Computed values

4H-SiC, defect pair of a N interstitial and a N interstitial, 4H polytype, charge +1, spin 1/2, about C1 symmetry, nucleus: C with 2 N at 1.39 to 1.43 Å and 3 Si at 1.90 to 2.24 Å, 1.43 Å from the atom with the most spin; PBEsol on HSE06 geometries (remark: this charge is never the stable one); isotropic ¹³C hyperfine coupling a -6.64 MHz; axial ¹³C hyperfine coupling b (A∥ = a + 2b) 17.4 MHz; net spin on the atom (in its Voronoi cell) 0.145 electrons